First-principles data

compound & symmetry & system & functional & remark & result \\
\hline
amorphous Ga-Zn-O with Ga:Zn = 1:5 & - & Zn atom (bonded to 4 O; 3.31 Å from the defect) at interstitial H (charge -1; as a hydroxyl; nearest metals Zn at 2.4 Å, Zn at 2.4 Å, Zn at 2.5 Å, Ga at 2.6 Å and Zn at 2.8 Å) & LAK on r2SCAN geometries & such values missed their lab check; a learned potential made the glass; metals trap two of the electrons, and in HSE06 such forms are almost never as stable as charge +1 & C_Q(⁶⁷Zn) 19.0 MHz \\
reaction Al(CH3)2(Cp)* → Al(CH3)(Cp)* + CH3* on Al-terminated Ni2Al3(10-11) & - & - & harmonic transition-state theory on optB88-vdW//rev-vdW-DF2 & the same calculation in rev-vdW-DF2 missed its lab check on barriers & common logarithm of the rate constant of the back reaction in s⁻¹ per site, at 300 °C and unit coverages 7.6; log₁₀ of the surface reaction probability per collision from the gas phase at 300 °C 0.0 \\
amorphous 3:2:1 indium-gallium-zinc oxide & - & O atom (neighbours Ga at 1.86 Å (which has 4 O), In at 2.24 Å (5 O), In at 2.26 Å (7 O), In at 2.32 Å (5 O)), defect-free, melt-quenched sample 6, broadened by 1 eV, energy scale aligned to the experimental peak of ZnO & r2SCAN with half a core hole & such values missed their lab check; a learned potential made the glass & X-ray absorption onset E$_{onset}$ at the O K edge (0.25 Mb criterion) 531.59 eV; center of gravity of the O K-edge absorption from 528 to 548 eV 538.78 eV; energy position of peak 1 of 3 in the O K-edge X-ray absorption near-edge structure 533.8 eV; O K-edge photoabsorption peak location (no. 2 of 3) 537.1 eV; hν at O K-edge XAS peak 3 of 3 539.8 eV \\
glassy InGaZnO$_{4}$ & - & reaction Ga-O + CH3OH → Ga-OCH3 + H-O of one molecule with one Ga-O bond, typical 1.86 Å reacting bond, attacked Ga 5-fold coordinated by O, leaving O bound to 2 Ga, 1 In and 1 Zn at 91°, 100° and 158° to the bond & r2SCAN+rVV10 & not checked against measurements; a learned potential made the glass; other bonds change too; the search is unsure in glasses with a metal; includes a lasting rearrangement of the glass & ΔE(free molecule + empty glass → pre-reaction complex) 1.88 eV \\
amorphous In-Zn oxide (In:Zn = 5:1) & - & O atom (bonded to 3 In and 1 Zn; 3.39 Å from the defect) at an O vacancy (charge +2; the missing O was bonded to 3 In; nearest metals In at 2.5 Å, In at 2.6 Å, In at 2.6 Å, In at 3.4 Å and In at 3.4 Å) & r2SCAN meta-GGA & not checked against measurements; a learned potential made the glass; without the cell's charged background, about 0.2 eV higher per unit of positive charge; with the core hole its sign may differ & initial-state O 1s core-level shift (CLS) from the mean O binding energy in the defect-free film 0.59 eV; defect-induced initial-state shift in the O 1s binding energy of the same atom 0.20 eV \\
bare Ge(001)-2×1 & - & band of the rock of SiH2 bonded to C and Ge (mixed with the rock of CH3 bonded to Si; one mode per cell) at the reacting site after the step SiH3CH3(g) → SiH2CH3* + H* (at the two atoms of one dimer (bare Ge and bare Ge)), 2.6 nm² per periodic cell & DFT (PBEsol) & the product may have lower forms & ω$_{harm}$ 413 cm^-1 \\
alpha-Al$_{2}$O$_{3}$ & - & Tc$_{\mathrm{Al}}$, charge +1, spin 3/2, about C3 symmetry, nucleus: Al with 6 O at 1.85 to 1.97 Å, 3.3 Å from the atom with the most spin, mean of 3 alike & HSE06 hybrid DFT & - & ²⁷Al quadrupolar coupling constant 1.54 MHz; EFG asymmetry parameter η 0.46; spin density integrated over the atom's Voronoi cell 0.004 electrons; local s-channel spin population (PAW-sphere projection) 0.001 electrons; net p-electron spin within the atom's projector augmented-wave sphere 0.002 electrons; d-orbital spin population in the atom's PAW sphere 0.001 electrons \\
wurtzite AlN & P6$_{3}$mc & Mn$_{\mathrm{Al}}$, charge +2, spin 1, about C3v symmetry, nucleus: Al with 4 N at 1.87 to 1.97 Å, 3.12 Å from the atom with the most spin, mean of 3 alike & PBEsol on HSE06 geometries & - & ²⁷Al quadrupolar coupling constant 8.01 MHz; spin density integrated over the atom's Voronoi cell 0.008 electrons \\
cubic CdTe & - & Co$_{\mathrm{Cd}}$ & r2SCAN+rVV10 & - & nearest-neighbour Co–Te distance, charge state 0 2.62 angstrom; Co dopant offset from the lattice site at q = 0 0.06 angstrom; nearest-neighbour Co–Te distance, charge state -1 2.58 angstrom; Co dopant offset from the lattice site at q = -1 0.08 angstrom \\
amorphous 1:3:2 indium-gallium-zinc oxide & - & Zn atom (with a share of the trapped electrons; neighbours O at 1.94, 1.98 and 2.09 Å; nearest metal In at 2.59 Å; 1.91 Å from the defect) at an O vacancy (charge 0; the missing O was bonded to 2 In, 1 Ga and 1 Zn; nearest metals In at 1.8 Å, Zn at 1.9 Å, In at 2.3 Å, Zn at 3.2 Å and Ga at 3.2 Å) & HSE06 on r2SCAN geometries & such values missed their lab check; a learned potential made the glass; includes a lasting rearrangement of the glass & C_Q(⁶⁷Zn) 19.1 MHz; EFG asymmetry parameter η 0.31 \\
solid Hf(C11H23N2)(C5Me5)(Me)2 (C11H23N2 has SMILES CCN=C([N-]C(C)(C)C)C(C)(C)C) & - & molecular crystal, space group P21/c, 4 formula units per primitive cell, hypothetical packing copied from the Zr analogue, an ordered model of a disordered crystal & rev-vdW-DF2 & - & mean Hf–N bond distance 2.256 angstrom; mean Hf–C bond distance 2.464 angstrom; intermolecular d$_{min}$(C···H) 2.70 angstrom; closest approach of hydrogen atoms in different molecules 2.14 angstrom; closest approach of carbon atoms in different molecules 3.57 angstrom \\
gaseous IrCp(vtms) & - & name: (cyclopentadienyl)(vinyltrimethylsilane)iridium & ωB97X-D3(BJ) & - & smallest iridium–carbon internuclear separation (central atom to ligand) 2.088 angstrom; longest center-to-ligand Ir–C distance 2.259 angstrom; Cp-Ir-vtms angle 142 degrees \\
amorphous In-Ga-O with In:Ga = 2:1 & - & O atom (bonded to 2 In and 1 Ga at 1.88 to 2.55 Å), defect-free, melt-quenched sample 8 & HSE06 on r2SCAN geometries & such values missed their lab check; a learned potential made the glass & NQCC C_Q for ¹⁷O -5.29 MHz \\
bare β-Si3N4(0001) & - & surface Si atom (bonded to 3 N, and to O of the adsorbate; 0.3 Å below the adsorbate-free surface's top heavy atom; Si-N 1.70 to 1.77 Å, Si-adsorbate O 1.69 Å) beside intact adsorbed CoCp(CO)2, coverage 0.67 per nm² & r2SCAN ΔSCF on r2SCAN+rVV10 geometries & its lab check passed, but had no case like this; the surface is metastable, as it has a lower form & Si 2p3/2 BE (vs. E$_{vac}$ of the adsorbate-free surface, one-point calibration to experiment) 107.96 eV; Si 2p3/2 core-level shift with respect to the substrate line 1.15 eV; Si 2p3/2 core-level shift excluding final-state screening, relative to the same line of the substrate 1.16 eV; Si 2p3/2 final-state shift vs. the substrate line -0.01 eV \\
3C-SiC & F-43m & Pt on Si's site, in its lowest form at each charge & DD-r2SCAN & not checked against measurements & algebraically smallest eigenvalue of P$_{ij}$, the elastic dipole tensor, in the +1 charge state with E$_{F}$ at the valence-band edge (positive if the crystal expands) 6.6 eV; median eigenvalue of P$_{ij}$ for q = +1 and E$_{F}$ = E$_{v}$ (positive = lattice expansion) 6.6 eV; highest principal component of the elastic dipole tensor, P$_{max}$ (charge state +1, Fermi level at the valence band maximum, positive for expansion of the host) 13.1 eV \\
MgO & Fm-3m & Ti on Mg's site, charge 0, spin 1, about C2h symmetry, nucleus: O with 6 Mg at 2.10 to 2.11 Å, 4.7 Å from the atom with the most spin, mean of 12 alike & r2SCAN on HSE06 geometries & - & ¹⁷O C$_{Q}$ 0.09 MHz; spin density integrated over the atom's Voronoi cell 0.001 electrons \\
wurtzite GaN & P63mc & S on N's site next to Zn on Ga's site, in its lowest form at each charge & r2SCAN meta-GGA & not checked against measurements & algebraically smallest eigenvalue of P$_{ij}$, the elastic dipole tensor, in the 0 charge state (positive if the crystal expands) 15.2 eV; second-largest principal component of the elastic dipole tensor for charge state 0 (positive if the defect expands the lattice) 16.0 eV; maximum eigenvalue of the elastic dipole tensor P$_{ij}$ for q = 0 (positive = expansive) 16.8 eV \\
the reaction CH3CH(CH3)OH* → CH3CH(CH3)O* + H* on Ir(111) precovered with 2.9 PF3 per nm² & - & 1.03 nm² cell & harmonic transition-state theory on optB88-vdW//rev-vdW-DF2 & the same calculation in rev-vdW-DF2 missed its lab check on clean surfaces' barriers; may be too fast, as any rise to the separated fragments isn't counted & log10 k$_{f}$(200 °C) in s⁻¹ 6.0; log10 k$_{f}$(300 °C) in s⁻¹ 7.1; log10 k$_{f}$(400 °C) in s⁻¹ 7.9 \\
exit-channel complex of the gas-phase protolysis PtF$_{6}$ + CH$_{3}$C(O)OH ⟶ Pt(CH$_{3}$C(O)O)F$_{5}$ + HF & - & triplet spin state & PW6B95-D3(BJ)//ωB97X-D3(BJ) & not checked against measurements; strong spin-orbit coupling is left out & enthalpy relative to the separated reactants at 298 K -139.6 kJ mol⁻¹ \\
reaction CH3OH* → CH3* + OH* on Rh(111) precovered with 1.9 (MeCp) per nm² & - & slab cell with a surface area of 1.57 nm² & harmonic transition-state theory on rev-vdW-DF2 & this method missed its lab check on clean surfaces' barriers & log10 k$_{f}$(200 °C) in s⁻¹ -8.2; log10 k$_{f}$(300 °C) in s⁻¹ -4.7; log10 k$_{f}$(400 °C) in s⁻¹ -2.2; common logarithm of the rate constant of the back reaction in s⁻¹ per site, at 300 °C and unit coverages -5.9; log10 of the unblocked reaction probability per gas-surface encounter at 300 °C (no blocking by the layer) -15.4 \\
rhombohedral Bi$_{2}$Se$_{3}$ & R-3m & Sc$_{\mathrm{Bi}}$ & HSE06 hybrid DFT & this method missed its lab check & sole stable charge state 0.00 e \\
amorphous Ga-Zn-O with Ga:Zn = 1:1 & - & Zn atom (bonded to 4 O; 3.10 Å from the defect) at interstitial H (charge -1; as H on metal; nearest metals Zn at 1.6 Å, Ga at 2.1 Å, Ga at 2.4 Å, Zn at 3.0 Å and Zn at 3.1 Å) & LAK on r2SCAN geometries & such values missed their lab check; a learned potential made the glass; usually not the lowest form at this charge & C_Q(⁶⁷Zn) 32.9 MHz \\
zincblende GaAs & F-43m & N$_{\mathrm{As}}$-V$_{\mathrm{As}}$ complex, defect charge +3, Cs point symmetry & RPBE at r2SCAN's lattice & - & minimum N-Ga bond distance at the defect in the 64-site cell with one k-point 1.976 angstrom \\
TiO$_{2}$(101) (anatase), bare & - & reaction MeOH → OMe* + H* (dissociative adsorption), A$_{cell}$ = 1.16 nm² & transition-state theory on RPBE//r2SCAN+rVV10 & r2SCAN+rVV10 missed its lab check on barriers & log10 of the barrier-crossing rate in s⁻¹ per vacant site from the gas phase at 400 °C and 1 Torr 0.3; log_10 k(100 °C) for barrier crossing by the adsorbed reactant (k in s⁻¹) 6.0; log_10 k(200 °C) for barrier crossing by the adsorbed reactant (k in s⁻¹) 7.4; log_10 k(300 °C) for barrier crossing by the adsorbed reactant (k in s⁻¹) 8.3; log_10 k(400 °C) for barrier crossing by the adsorbed reactant (k in s⁻¹) 9.0 \\